Q: What does TM give for Rb4PtAs2 (R-3m)?
A: The density of states N(E) averaged over approximately E_F ± 0.4 eV is 0.685 states/eV per atom.

Task: estimate the optPBE-vdW result for a neutral Co-on-Mn antisite (next to 4 Co, 4 Ni and 4 Pt) in Mn3Co2Pt2Ni5 (Pm) (supercell of 24 atoms).
Answer: density of states N(E) averaged over approximately E_F ± 0.4 eV 1.206 states/eV per atom, degree of spin polarisation around E_F -20.67 %, M_tot per cell 32.32 μ_B and maximum site-projected spin moment 3.347 μ_B

Q: What does GGA-PBEsol give for a neutral Cu-on-Se antisite (next to 3 Cu and 1 Ge) in TiCu6GeSe8 (I-4m2) (supercell of 32 atoms)?
A: The density of states N(E) averaged over approximately E_F ± 0.4 eV is 0.505 states/eV per atom.

Q: What does LDA give for Co substituting for Ru (next to 4 Al and 4 Ti) in Ti2Ru3IrAl2 (P4/mmm) (1 out of 12)?
A: The density of states N(E) averaged over approximately E_F ± 0.4 eV is 0.318 states/eV per atom.